Calculated properties

With vdW-DF2, we obtain for YScN2 (space group P4/mmm) (+2% uniaxial strain along [110]) a calculated smallest direct gap of 0.233 eV.
Calculations on O$_2$Si (space group #139) (at p = 6 GPa) with DFT (PBEsol) yield a change in volume of -4.223 %.